Calculated properties

r2SCAN+rVV10 run on tetragonal (P42/nmc) ZrO2 with uncompensated O vacancies on 1.56% of the O sites, lattice-matched to the (111) plane of the polar phase at 0% biaxial strain, in its own lowest-energy orientation, Zr32O63 supercell finished: unit-cell volume per cation site = 33.59 Å^3, half the trace of the in-plane stress tensor (tensile positive) = 0.4 GPa
r2SCAN run on H_i defect in amorphous In-W oxide, cation ratio In:W = 14:1, +1 charge state, OH with O bonded to In×2 (2.09/2.12 Å), d(H···O) = 1.59 Å to the next O (remark: a learned potential made the glass; this method's wavenumbers just missed their lab check) finished: harmonic O-H stretching frequency = 3030 cm-1, O-H bond length = 0.997 Å, net charge on H by Bader partitioning = 0.60 e
r2SCAN run on cubic BAs (F-43m, cubic), Mg dopant on a B site, in the q = -1 charge state finished: Mg displacement from the ideal lattice site = 0.00 Å
LAK on r2SCAN geometries run on amorphous InGaZnO4 of low density (5.53 g/cm³), Zn atom (bonded to 4 O; 3.97 Å from the defect) at interstitial H (charge +1; as a hydroxyl; nearest metals In at 2.6 Å, In at 2.6 Å, Zn at 2.8 Å, Ga at 3.0 Å and Ga at 3.0 Å) (remark: such values missed their lab check; a learned potential made the glass) finished: ⁶⁷Zn C_Q = 23.7 MHz
PBE0-D3(BJ)/SMD//B3LYP-D4 run on aqueous cleavage of the Hf-O bond of Hf(OH)3-OTi(OH)3 (a cluster model of doped or mixed HfO2) by OH⁻, 1 M etchant, +3 explicit H2O, hydrolytic cleavage (remark: this method missed its lab check; the change with temperature is unreliable; the metal has fewer neighbors than in many solids, so may react far more easily than its film; the metal may hold too few waters; ωB97M-V's barriers on metals are below measured ones; forms with a further bridge, which can be much lower, were left out) finished: log10 k (Eyring, per bond, k in s⁻¹, 80 °C, 1 M etchant) = 3.1
LDA run on anion-doped polar o-Hf0.5Zr0.5O2 with 3.12% of the anion sites occupied by N and 1.56% of the O sites vacant as charge compensation, (001)-oriented film at 0% biaxial strain, single Hf16Zr16O61N2 special quasirandom structure (remark: not checked against measurements) finished: mean static dielectric constant at fixed strain = 22.6, static relative permittivity εr along the film normal at constant strain = 23.5, mean electronic dielectric constant = 5.42, εa at fixed strain (static, long axis) = 20.1, κ along b (static, fixed strain) = 24.2, ε33^S (static, polar axis c) = 23.5
ωB97M-V/C-PCM//B3LYP-D4 run on oxidation of the Si–Sn bond in the SiGeSn cluster model Si(OH)3-SnH3 by HO2⁻ in water, multistep oxidation in 1 M etchant with 3 extra explicit solvent waters (remark: this method missed its lab check; the change with temperature is unreliable) finished: log10 k (Eyring, per bond, k in s⁻¹, 80 °C, 1 M etchant) = 7.3
rev-vdW-DF2//r2SCAN+rVV10 run on acetone adsorbed on bare monoclinic HfO2(-111), intact molecule, surface coverage 0.76 nm^-2 (remark: a bond of the surface opens) finished: binding energy to the surface (negative if bound) = -1.43 eV
r2SCAN run on amorphous In-Zn oxide (In:Zn = 1:2), O atom (neighbours Zn at 1.93 Å (which has 3 O), Zn at 2.02 Å (4 O), In at 2.17 Å (6 O), In at 2.31 Å (6 O); 2.81 Å from the defect) at an O vacancy (charge +1; the missing O was bonded to 4 Zn; nearest metals Zn at 1.9 Å, Zn at 1.9 Å, Zn at 2.0 Å, Zn at 2.4 Å and Zn at 3.4 Å) (remark: a learned potential made the glass; it may ionize in a larger cell; this form is never the stable one in HSE06) finished: integrated s spin density within the atom's PAW sphere = 0.005 electrons, p contribution to the atom's net spin in its projector augmented-wave (PAW) sphere = 0.035 electrons
harmonic transition-state theory on r2SCAN+rVV10//rev-vdW-DF2 run on the reaction SiCl2N(CH3)2* → N(CH3)2* + SiCl2* on Si-terminated tetragonal MoSi2(112) (remark: the same calculation in rev-vdW-DF2 missed its lab check on barriers) finished: base-10 logarithm of the forward reaction rate constant in s⁻¹ at 200 °C = 8.2, base-10 logarithm of the forward reaction rate constant in s⁻¹ at 300 °C = 9.1, base-10 logarithm of the forward reaction rate constant in s⁻¹ at 400 °C = 9.7, log10 of the reverse rate constant in s⁻¹ at 300 °C, per site at unit coverages = 9.2
HSE06 run on missing O atom with N added, near the boundary of amorphous HfO2 on amorphous In3GaZn2O8, z = 0.1 Å into amorphous HfO2, with z = 0 at interface 1 (remark: one site in one model; this method missed its lab check) finished: (+1/-1) charge transition level above the VBM of amorphous In3GaZn2O8 = 1.79 eV
CCSD(T)//PBE0-D3(BJ) run on gas-phase reaction SiMe3(dmae) → SiMe3 + dmae, dmae: 2-dimethylaminoethoxo (remark: not checked against measurements) finished: BDE at 298 K = 497.9 kJ mol⁻¹
rev-vdW-DF2 run on loss of one H atom from adsorbed CHCHCCCH2CHC to the Ir(111) surface, leaving CCHCH2CCCHC* and H* finished: C-H bond length in the transition state (breaking bond) = 1.49 Å, imaginary frequency of the transition state (magnitude, rigid slab) = 818 cm-1, q_ads(TS), net Bader charge = -0.85 e, zero-point energy contribution to the forward activation barrier = -0.14 eV
HSE06-D3(BJ)//r2SCAN+rVV10 run on bare Cu2O(111), ligand transfer O* + SOCl2 → O-SOCl* + Cl*, which hands Cl to a top Cu atom (originally bonded to 1 O), 1.24 nm² cell (remark: not checked against measurements) finished: E_ads before reaction (negative = bound) = -1.04 eV, reaction energy with the separated reactants as the zero of energy = -2.74 eV
ωB97X-D3(BJ) run on transition state of the gas-phase ligand exchange MoH2Cp2 + AlI3 → MoHCp2I + AlHI2, on the singlet surface finished: bond-forming Al···H distance = 1.59 Å, Mayer bond order (MBO) of the Al–H bond being formed = 0.77
ωB97M-V//r2SCAN+rVV10 run on hydroxylated α-cristobalite SiO2(101) (4.9 single silanols/nm²), reaction O-H* + MoO2Cl2 → O-MoO2Cl* + HCl at a full inhibitor layer of (dimethylamino)trimethylsilane (bound by SiMe3(NMe2) + H* → SiC3H9* + C2H7N; 2.5 per nm²), less one molecule per cell,, 1.63 nm² periodic slab model (remark: not checked against measurements) finished: apparent barrier (transition state vs. separated reactants) = 0.21 eV, energy barrier with respect to the adsorbed state = 0.94 eV, adsorbed-product state energy with respect to the isolated reactants = -0.28 eV, E(separated products) − E(separated reactants) = -0.10 eV